With HSE06, we obtain for a Si dangling bond (backed by three O) with added F near the interface of SiO2 on Si0.75Ge0.25(001) strained to Si (3.6 Å deep in a-SiO<sub>2</sub>, measured from interface 2) (remark: one site in one model; the site was built around H, so may be tight; a lower structure may be missing; not checked against measurements) a F dissociation energy to an interstitial site 5.3 Å into a-SiO<sub>2</sub>, E<sub>F</sub> at the Si<sub>0.75</sub>Ge<sub>0.25</sub> VBM (positive if bound) of 4.29 eV, a F binding energy (positive if bound) relative to interstitial F 5.3 Å into amorphous SiO<sub>2</sub>, Fermi level at mid-gap of Si<sub>0.75</sub>Ge<sub>0.25</sub> of 3.83 eV and an E<sub>b</sub>,F (positive if bound) w.r.t. interstitial F 5.3 Å into amorphous SiO<sub>2</sub> at E<sub>F</sub> = E<sub>C</sub>(Si<sub>0.75</sub>Ge<sub>0.25</sub>) of 3.38 eV.